Calculated properties

Q: What does DFT (LDA) give for HfNbV2S8 (P2/m, no. 10) (remark: doubtful: the average over energy may be far from the value at the Fermi level itself, and can even change the other way)?
A: The density of states within about 0.4 eV of the Fermi energy is 0.617 states/eV per atom.